Calculations on Al$_3$Ti$_6$CN$_2$ (Cm) with PBEsol yield a longitudinal wave velocity of the polycrystalline aggregate of 8.575 km/s, a v$_t$ (polycrystal) of 5.284 km/s and a Debye temperature from elastic constants of 736.0 K. With PET-OMat-S (machine-learned potential), we obtain for SnZnCaBa (F-43m) a longitudinal wave velocity of the polycrystalline aggregate of 3.253 km/s, a v$_t$ (polycrystal) of 1.821 km/s and a Debye temperature from elastic constants of 189.1 K. With PBEsol, we obtain for NbTaTe$_2$ (P-62m) a longitudinal wave velocity of the polycrystalline aggregate of 4.659 km/s, a v$_t$ (polycrystal) of 2.545 km/s and a Debye temperature from elastic constants of 306.7 K. With r2SCAN, we obtain for Zn6Se2TeS3 (P1) a longitudinal wave velocity of the polycrystalline aggregate of 4.748 km/s, a v$_t$ (polycrystal) of 2.550 km/s and a Debye temperature from elastic constants of 302.6 K. With SevenNet-l3i5 (machine-learned potential), we obtain for SnGaAu (F-43m) a longitudinal wave velocity of the polycrystalline aggregate of 2.797 km/s, a v$_t$ (polycrystal) of 0.783 km/s and a Debye temperature from elastic constants of 93.30 K. Calculations on Au$_7$Ge (Fm-3m) with MACE-MPA-0 (machine-learned potential) yield a longitudinal wave velocity of the polycrystalline aggregate of 2.796 km/s, a v$_t$ (polycrystal) of 0.713 km/s and a Debye temperature from elastic constants of 92.11 K. With PBEsol, we obtain for Ni$_2$AlCo$_2$ (C2/m) a longitudinal wave velocity of the polycrystalline aggregate of 6.323 km/s, a v$_t$ (polycrystal) of 3.307 km/s and a Debye temperature from elastic constants of 497.6 K. With PET-OMat-S (machine-learned potential), we obtain for NiLaSb (F-43m) a longitudinal wave velocity of the polycrystalline aggregate of 4.271 km/s, a v$_t$ (polycrystal) of 2.294 km/s and a Debye temperature from elastic constants of 263.8 K. With PBEsol, we obtain for Ca2Mn2Ge2C (C2/m) a longitudinal wave velocity of the polycrystalline aggregate of 5.543 km/s, a v$_t$ (polycrystal) of 3.286 km/s and a Debye temperature from elastic constants of 425.2 K. Calculations on Au$_2$V$_3$Zr$_3$ (R32) with PBEsol yield a longitudinal wave velocity of the polycrystalline aggregate of 4.936 km/s, a v$_t$ (polycrystal) of 2.570 km/s and a Debye temperature from elastic constants of 332.3 K. With PET-OMat-S (machine-learned potential), we obtain for GaNi$_4$Lu (F-43m) a longitudinal wave velocity of the polycrystalline aggregate of 4.630 km/s, a v$_t$ (polycrystal) of 2.269 km/s and a Debye temperature from elastic constants of 319.4 K. With PBEsol, we obtain for HgBeZn2S2Se2 (P2) a longitudinal wave velocity of the polycrystalline aggregate of 4.398 km/s, a v$_t$ (polycrystal) of 2.273 km/s and a Debye temperature from elastic constants of 276.1 K. With PET-OMat-S (machine-learned potential), we obtain for InGa2BP3Sb (Amm2) a longitudinal wave velocity of the polycrystalline aggregate of 5.238 km/s, a v$_t$ (polycrystal) of 3.035 km/s and a Debye temperature from elastic constants of 360.2 K. With MACE-MPA-0 (machine-learned potential), we obtain for Zn$_4$HfTi (F-43m) a longitudinal wave velocity of the polycrystalline aggregate of 4.669 km/s, a v$_t$ (polycrystal) of 2.602 km/s and a Debye temperature from elastic constants of 344.3 K. Calculations on Co2FeGa (P4/mmm) with PBEsol yield a longitudinal wave velocity of the polycrystalline aggregate of 6.046 km/s, a v$_t$ (polycrystal) of 3.158 km/s and a Debye temperature from elastic constants of 469.6 K. With PET-OMAD-S (machine-learned potential), we obtain for Nb$_2$TaZr (Fm-3m) a longitudinal wave velocity of the polycrystalline aggregate of 3.813 km/s, a v$_t$ (polycrystal) of 1.123 km/s and a Debye temperature from elastic constants of 144.4 K.